Zn₂MnCd₃O₆ (Cm) by TPSS (remark: doubtful: it includes the strain energy of another functional's geometry) → energy of mixing from CdZnO2 and CdMnO2 in the Cm structure -7.238 meV/atom